formula, symmetry, system, functional, remark, result
Si self-diffusion in bulk diamond-cubic Si, -, q = 0, r2SCAN, not checked against measurements, formation energy of the Si self-interstitial atom (SIA) 4.13 eV
amorphous phase of In-Ga-Zn-O with 10:1:1 cation stoichiometry, -, "O atom (neighbours In at 1.97 Å (which has 5 O), In at 2.10 Å (6 O), In at 2.20 Å (5 O)), non-defective cell, melt-quench realization 5, spectrum broadened by 1 eV, photon energies calibrated using the experimental ZnO peak", LAK with a full core hole on r²SCAN geometries, not checked against measurements; a learned potential made the glass, "absolute height of the 1st of 4 peaks in the oxygen K-edge absorption spectrum 0.70 Mb; O K-edge XAS intensity at the top of peak 2 of 4 (as a cross section) 0.63 Mb; σ_peak (O K-edge XAS, peak 3 of 4) 0.70 Mb; O K-edge XAS intensity at the top of peak 4 of 4 (as a cross section) 0.56 Mb"
the reaction AlH(CH3)2* → Al(CH3)2* + H* on Al/Ni-terminated NiAl(110) precovered with 7.5 CH3 per nm², -, 0.94 nm² cell, RPBE//rev-vdW-DF2, "the layer has a lower arrangement that the search missed; counts from the reactant's rearranged layer; the top may be too high, as its layer is in a higher form than the reactant's", "apparent activation energy relative to the gas-phase reactant 0.60 eV; transition-state energy relative to that on the clean surface, both referenced to the gas phase 1.60 eV"
Pd in place of one Rh atom 4.3 Å below the Rh(111) surface, -, -, BEEF-vdW on rescaled rev-vdW-DF2 geometries, the same calculation in rev-vdW-DF2 missed its lab check on pure metals, formation energy of substitutional Pd on the Rh site (referenced to the elemental solids) 0.33 eV
orthorhombic HfO₂, "Pca2₁, no. 29", "O–Zr defect pair (Oᵢ–Zr_Hf), charge +1, spin 1/2, about C1 symmetry, nucleus: O with 1 O at 1.31 Å, 1 Hf at 2.14 Å and 1 Zr at 2.20 Å, part of the defect and with the most spin", r²SCAN on HSE06 geometries, this charge is never the stable one; the electron may be partly the host's own; in a test radical the isotropic part was over 25% off the all-electron value, "¹⁷O isotropic hyperfine coupling constant -60.6 MHz; axial component of the ¹⁷O hyperfine tensor, (A∥ − A_iso)/2 -80.3 MHz"
Si–C bond cleavage in Si(OH)₃-CH₂Si(OH)₃ (SiC or SiCO cluster model) via acid hydrolysis with H₃O⁺ in water, -, "3 additional explicit water molecules, 1 M etchant, dissociative pathway", PBE0-D3(BJ)/SMD//B3LYP-D4, "this method missed its lab check; no saddle was found, so a constrained structure stands in for it; probably too high, as the hydronium must stay beside the bond", "ΔG(TS3) vs. separated reactants (Si–O formation, H transfer, 25 °C) 147.6 kJ/mol"
4H-SiC, -, "Si–Si defect pair (Si_C–Si_C), 4H polytype, charge +1, spin 1/2, on the hexagonal site of C and the hexagonal site of C, about Cs symmetry, nucleus: Si with 3 C at 1.86 to 1.87 Å and 1 Si at 2.22 Å, 2.22 Å from the atom with the most spin, mean of 2 alike", HSE06, the isotropic part lacks core polarization, ²⁹Si HFC Axx (principal value of smallest magnitude) -32.0 MHz; middle principal silicon-29 HFC value by magnitude -33.4 MHz; ²⁹Si principal hyperfine coupling constant of largest magnitude -80.7 MHz
transition state of the gas-phase ligand exchange Ta(N(CH3)2)5 + Si2H6 → TaH(N(CH3)2)4 + CH3N(CH3)SiH2SiH3, -, singlet-state reaction, ωB97X-D3(BJ), -, d(Si–N) of the forming bond 1.96 angstrom; Mayer bond index for the forming Si-N bond 0.61
"diamond(100)-(2×1), with one H on each dimer atom, after replacing 11.9 H per nm² by F", -, 1.01 nm² surface cell, HSE06//r²SCAN+rVV10, r2SCAN+rVV10 missed its lab check on level shifts, vacuum-referenced VBM of the slab's upper half -8.25 eV
In at the Σ27 (115)[1-10] symmetric tilt grain boundary in fcc Cu, -, "substituting for Cu 2.0 Å from the boundary plane, one solute atom per 1.00 nm²", r2SCAN, this method missed its lab check, "dopant or impurity segregation energy, bulk Cu substitutional site as zero (negative if trapped) -0.21 eV"
amorphous Ga-Zn mixed oxide with a molar Ga-to-Zn ratio of 2:1, -, "O atom (bonded to 2 Ga and 1 Zn at 1.82 to 2.03 Å) (the lower in coupling of 2 such), pristine, quenched model 3", LAK on r²SCAN geometries, "such values missed their lab check; a learned potential made the glass; the sign means little, as η is near 1", oxygen-17 quadrupolar coupling C_Q 4.83 MHz
nitrogen transfer from CH₂N* to the Sc/Si-terminated ScSi(010) surface (c < a < b axis convention) to give CH₂* and N*, -, -, r²SCAN+rVV10//rev-vdW-DF2, the same calculation in rev-vdW-DF2 missed its lab check, "intrinsic activation energy of the surface step, from the adsorbed reactant 1.19 eV"
tetragonal (P42/nmc) ZrO2 with Sc on 3.12% of the cation sites and Cl on 1.56% of the anion sites, -, "stress-free, one quasi-random Zr31ScO63Cl cell", r2SCAN, not checked against measurements; the tetragonal cell has distorted in this method, "pseudocubic lattice parameter, shortest axis 5.126 angstrom; pseudocubic lattice parameter bpc, with apc ≤ bpc ≤ cpc 5.136 angstrom; longest pseudocubic lattice constant 5.290 angstrom"
α-cristobalite SiO₂(101) slab with single (Q3) silanols at a coverage of 4.9 nm⁻², -, "C atom (in C7H11HfO2; bonded to 3 H and C) of the adsorbed product of the step O-Hf(MeCp)2(OMe)* + H2O → O-Hf(MeCp)(OH)(OMe)* + MeCpH (earlier: Hf(MeCp)2Me(OMe) binds at O-H and loses Me as CH4), coverage = 0.61/nm2", r²SCAN ΔSCF on r²SCAN+rVV10 geometries, not checked against measurements; the product may have lower forms, core-level C 1s binding-energy shift (relative to C bonded to 3 H and C in gaseous Hf(MeCp)2Me(OMe)) 0.16 eV
rearranged configuration of clean monoclinic ZrO₂(001) after HBr adsorption at 5.6 molecules/nm², -, 1.07 nm² surface cell, r²SCAN+rVV10, "a rebuilt layer, which a real surface needn't reach; from a provisional projection", "mean ICOHP of the intact O–Zr back bonds before modification, for surface O bonded to 1 H of the added atoms -6.64 eV; ICOHP_avg,after of retained O–Zr back bonds for surface O coordinated by 1 added H -4.46 eV"
rutile SnO₂, "P4₂/mnm, no. 136", "Zn–Ga defect pair (Zn_Sn–Ga_Sn), charge -2, spin 1/2, about Cs symmetry, nucleus: Sn with 6 O at 1.99 to 2.11 Å, 3.71 Å from the atom with the most spin", HSE06, the isotropic part lacks core polarization, tin-119 hyperfine tensor eigenvalue with the smallest absolute value 7.78 MHz; intermediate-magnitude principal value of the ¹¹⁹Sn hyperfine tensor 9.01 MHz; tin-119 hyperfine tensor eigenvalue with the largest absolute value 9.38 MHz